Compound	Space group	Case	Method	Calculated VBM–CBM gap [eV]
rhombohedral NaYAsBr	R3m	at a pressure of 6 GPa	PBEsol0	2.90
cubic cesium hexaiodostannate	Fm3̄m	-1% [111] uniaxial strain	PBE+D3(BJ)	0.24